r2SCAN+rVV10 predicts that the reaction PH2* → PH* + H* (decomposition of an adsorbed fragment; the group's H moves to a surface Si atom that is two bonds from its site, and its P atom bonds to a surface Si atom that is two bonds from its site) at the two atoms of one dimer (Si-PH2 and Si-H) on otherwise clean 2×1-reconstructed Si(001) under an in-plane strain of −1.5% (2.29 nm² supercell) (remark: this method missed its lab check on barriers; a bare dimer is flat rather than buckled in some state) has an activation barrier of 0.86 eV and a reverse barrier of 1.26 eV.